Simulation summary

Calculations on an O vacancy near the interface of amorphous Al2O3 on one-layer WSe2 (a-Al2O3 side, 1.7 Å from interface 1, site with 3 Al nearest neighbors) with HSE06+D3(BJ) (remark: one site in one model; this method missed its lab check) yield an isotropic Al-27 hyperfine coupling constant of the atom with the largest spin density, charge state +1 of 343.8 MHz.